DFT results

Formula	Space group	System	Theory	Remark	Result	measured
trimanganese silicide	Pm-3m, No. 221	-	hybrid DFT (HSE06)	-	electronic density of states near the Fermi level (within about 0.2 eV) 0.580 states/eV per atom; degree of spin polarisation around E<sub>F</sub> -55.16 %; largest on-site spin moment 4.219 μ_B	Mn3Si (DO3, Fm-3m): ordered moment 1.7 μB (for Mn, B site, neutron diffraction)
Mg<sub>3</sub>Y<sub>2</sub>Mn	No. 123	-	DFT (r2SCAN)	doubtful: it relaxed to a cell whose proportions differ from the given one's by over 8%	electronic density of states near the Fermi level (within about 0.2 eV) 0.755 states/eV per atom; degree of spin polarisation around E<sub>F</sub> -34.70 %; G<sub>H</sub> 24.86 GPa; polycrystalline Young's modulus (Hill) 62.91 GPa; single-crystal elastic constant C11 58.45 GPa; single-crystal elastic constant C12 31.51 GPa	-
ScHfP2	P4/mmm	-	DFT (PBEsol)	-	electronic density of states near the Fermi level (within about 0.2 eV) 0.327 states/eV per atom; average v<sub>F</sub> 7.473 10⁵ m/s; G<sub>H</sub> 80.52 GPa; polycrystalline Young's modulus (Hill) 200.3 GPa; single-crystal elastic constant C11 229.8 GPa; single-crystal elastic constant C12 120.2 GPa	-
In<sub>3</sub>SbSe<sub>2</sub>	I4/mmm, No. 139	+1.6% axial strain in the [110] direction	hybrid DFT (HSE06)	-	electronic density of states near the Fermi level (within about 0.2 eV) 0.268 states/eV per atom; strain energy 1.269 meV atom⁻¹; uniaxial stress (tension positive) 1.231 GPa	-
In<sub>2</sub>RuHf<sub>3</sub>	P4/mmm, No. 123	-	DFT (LDA)	-	electronic density of states near the Fermi level (within about 0.2 eV) 0.668 states/eV per atom	-
Pt<sub>2</sub>Ni<sub>3</sub>Co	P3m1, No. 156	-	PBEsol+SOC	-	electronic density of states near the Fermi level (within about 0.2 eV) 1.436 states/eV per atom; largest on-site spin moment 1.789 μ_B; largest absolute orbital contribution to an atom's magnetic moment 0.104 μ_B	-
GaY<sub>3</sub>Se<sub>2</sub>	Immm, No. 71	-	revTPSS	-	electronic density of states near the Fermi level (within about 0.2 eV) 0.229 states/eV per atom	-
Cu6Ge2S	P-62m	-	DFT (PBEsol)	-	electronic density of states near the Fermi level (within about 0.2 eV) 0.285 states/eV per atom	-
Pd4Si	Cmmm	-	hybrid DFT (HSE06)	-	electronic density of states near the Fermi level (within about 0.2 eV) 0.268 states/eV per atom; G<sub>H</sub> 54.54 GPa; polycrystalline Young's modulus (Hill) 147.7 GPa; ν<sub>H</sub> 0.354; longitudinal sound velocity v<sub>l</sub> (polycrystalline) 4.926 km s⁻¹; polycrystalline shear wave velocity 2.339 km s⁻¹	Pd4Si (amorphous): shear modulus 34.3 GPa, Young's modulus 88 GPa, Poisson's ratio 0.416 (293 K)
Ta<sub>4</sub>C<sub>2</sub>PS	P-6m2, No. 187	-	SOGGA11	-	electronic density of states near the Fermi level (within about 0.2 eV) 0.373 states/eV per atom	-
AuTa	Pmmn, No. 59	-	DFT (PBEsol)	-	electronic density of states near the Fermi level (within about 0.2 eV) 0.476 states/eV per atom; average v<sub>F</sub> 4.306 10⁵ m/s; G<sub>H</sub> 79.73 GPa; polycrystalline Young's modulus (Hill) 213.2 GPa; ν<sub>H</sub> 0.337; longitudinal sound velocity v<sub>l</sub> (polycrystalline) 4.211 km s⁻¹	-
ordered Sn<sub>0.375</sub>Ge<sub>0.625</sub>	R3m, No. 160	-	DFT (PBEsol)	-	electronic density of states near the Fermi level (within about 0.2 eV) 0.119 states/eV per atom	-